Simulation summary

* CrWSb₄ (space group No. 97): PBEsol+SOC (remark: doubtful: it includes the strain energy of another functional's geometry) mixing enthalpy with respect to I4/mcm CrSb₂ and I4/mcm WSb₂ -28.25 meV/atom